Simulation summary

In monomer at an A step (square microfacet) on Cu(111) | DFT (PBEsol) (remark: the same calculation in r2SCAN+rVV10 missed its lab check on barriers) | terrace migration energy for hopping, upper terrace 0.032 eV | barrier to adatom hopping along the ascending step edge, on the lower terrace side 0.157 eV | hopping barrier for interlayer transport down the step, measured from the upper-edge site 0.278 eV | step-edge (Ehrlich–Schwoebel) barrier for interlayer hopping, descent saddle minus terrace saddle 0.247 eV | push-out barrier for step descent, from the upper edge 0.408 eV | Schwoebel barrier for exchange at the step edge (descent saddle less terrace saddle) 0.377 eV
single Co atom adsorbed at the B step edge (triangular microfacet) of Ti(0001) | DFT (PBEsol) (remark: the same calculation in r2SCAN+rVV10 missed its lab check on barriers) | terrace migration energy for hopping, upper terrace 0.235 eV | barrier to adatom hopping along the ascending step edge, on the lower terrace side 0.153 eV | hopping barrier for interlayer transport down the step, measured from the upper-edge site 1.302 eV | step-edge (Ehrlich–Schwoebel) barrier for interlayer hopping, descent saddle minus terrace saddle 1.097 eV
In monomer at an A step (square microfacet) on Ag(111) | r2SCAN+rVV10 (remark: this method missed its lab check on barriers) | terrace migration energy for hopping, upper terrace 0.047 eV | barrier to adatom hopping along the ascending step edge, on the lower terrace side 0.208 eV | hopping barrier for interlayer transport down the step, measured from the upper-edge site 0.288 eV | step-edge (Ehrlich–Schwoebel) barrier for interlayer hopping, descent saddle minus terrace saddle 0.267 eV | push-out barrier for step descent, from the upper edge 0.196 eV | Schwoebel barrier for exchange at the step edge (descent saddle less terrace saddle) 0.175 eV
single Ti adatom at a densely packed step edge of Al(100) | RPBE (remark: the same calculation in r2SCAN+rVV10 missed its lab check on barriers; the adatom is metastable, as it's lower once it enters or rearranges the surface; it may sink or react before it hops) | terrace migration energy for hopping, upper terrace 0.160 eV | barrier to adatom hopping along the ascending step edge, on the lower terrace side 0.223 eV | hopping barrier for interlayer transport down the step, measured from the upper-edge site 1.322 eV | step-edge (Ehrlich–Schwoebel) barrier for interlayer hopping, descent saddle minus terrace saddle 1.059 eV | push-out barrier for step descent, from the upper edge 0.101 eV | Schwoebel barrier for exchange at the step edge (descent saddle less terrace saddle) -0.162 eV
single Zr atom adsorbed at the B step edge (triangular microfacet) of Ru(0001) | r2SCAN+rVV10 (remark: this method missed its lab check on barriers; the slab's magnetism may be an artefact) | terrace migration energy for hopping, upper terrace 0.387 eV | barrier to adatom hopping along the ascending step edge, on the lower terrace side 0.266 eV
a single Fe adatom at an A step (with a square microfacet) of Au(111) | RPBE (remark: the same calculation in r2SCAN+rVV10 missed its lab check on barriers; the adatom is metastable, as it's lower once it enters or rearranges the surface) | terrace migration energy for hopping, upper terrace 0.119 eV | barrier to adatom hopping along the ascending step edge, on the lower terrace side 0.536 eV | hopping barrier for interlayer transport down the step, measured from the upper-edge site 0.456 eV | step-edge (Ehrlich–Schwoebel) barrier for interlayer hopping, descent saddle minus terrace saddle 0.290 eV | push-out barrier for step descent, from the upper edge 0.003 eV | Schwoebel barrier for exchange at the step edge (descent saddle less terrace saddle) -0.163 eV
a single Ru adatom at a B step (with a triangular microfacet) of Os(0001) | DFT (PBEsol) (remark: the same calculation in r2SCAN+rVV10 missed its lab check on barriers; functionals disagree on its spin) | terrace migration energy for hopping, upper terrace 0.700 eV | barrier to adatom hopping along the ascending step edge, on the lower terrace side 0.706 eV | hopping barrier for interlayer transport down the step, measured from the upper-edge site 0.483 eV | step-edge (Ehrlich–Schwoebel) barrier for interlayer hopping, descent saddle minus terrace saddle -0.070 eV
single Bi adatom at a densely packed step edge of Nb(110) | RPBE (remark: the same calculation in r2SCAN+rVV10 missed its lab check on barriers; the slab's magnetism may be an artefact) | terrace migration energy for hopping, upper terrace 0.233 eV | barrier to adatom hopping along the ascending step edge, on the lower terrace side 0.428 eV | hopping barrier for interlayer transport down the step, measured from the upper-edge site 0.850 eV | step-edge (Ehrlich–Schwoebel) barrier for interlayer hopping, descent saddle minus terrace saddle 0.647 eV | push-out barrier for step descent, from the upper edge 0.818 eV | Schwoebel barrier for exchange at the step edge (descent saddle less terrace saddle) 0.614 eV
single Ni adatom at a densely packed step edge of Ir(100) | RPBE (remark: the same calculation in r2SCAN+rVV10 missed its lab check on barriers; functionals disagree on its spin) | terrace migration energy for hopping, upper terrace 0.776 eV | barrier to adatom hopping along the ascending step edge, on the lower terrace side 0.706 eV | hopping barrier for interlayer transport down the step, measured from the upper-edge site 0.975 eV | step-edge (Ehrlich–Schwoebel) barrier for interlayer hopping, descent saddle minus terrace saddle 0.181 eV | push-out barrier for step descent, from the upper edge 1.558 eV | Schwoebel barrier for exchange at the step edge (descent saddle less terrace saddle) 0.764 eV
Nb monomer at an A step (square microfacet) on Pt(111) | RPBE (remark: the same calculation in r2SCAN+rVV10 missed its lab check on barriers; the adatom is metastable, as it's lower once it enters or rearranges the surface) | terrace migration energy for hopping, upper terrace 0.118 eV | barrier to adatom hopping along the ascending step edge, on the lower terrace side 0.914 eV | hopping barrier for interlayer transport down the step, measured from the upper-edge site 1.201 eV | step-edge (Ehrlich–Schwoebel) barrier for interlayer hopping, descent saddle minus terrace saddle 0.959 eV | push-out barrier for step descent, from the upper edge 0.015 eV | Schwoebel barrier for exchange at the step edge (descent saddle less terrace saddle) -0.227 eV
a single Zr adatom at a B step (with a triangular microfacet) of Zr(0001) | RPBE (remark: the same calculation in r2SCAN+rVV10 missed its lab check on barriers; the program warned about an electronic state; the slab's magnetism may be an artefact) | terrace migration energy for hopping, upper terrace 0.015 eV | barrier to adatom hopping along the ascending step edge, on the lower terrace side 0.239 eV | hopping barrier for interlayer transport down the step, measured from the upper-edge site 1.326 eV | step-edge (Ehrlich–Schwoebel) barrier for interlayer hopping, descent saddle minus terrace saddle 1.212 eV | push-out barrier for step descent, from the upper edge 0.185 eV | Schwoebel barrier for exchange at the step edge (descent saddle less terrace saddle) 0.072 eV
Ag monomer at an A step (square microfacet) on Rh(111) | DFT (PBEsol) (remark: the same calculation in r2SCAN+rVV10 missed its lab check on barriers) | terrace migration energy for hopping, upper terrace 0.090 eV | barrier to adatom hopping along the ascending step edge, on the lower terrace side 0.326 eV | hopping barrier for interlayer transport down the step, measured from the upper-edge site 0.386 eV | step-edge (Ehrlich–Schwoebel) barrier for interlayer hopping, descent saddle minus terrace saddle 0.312 eV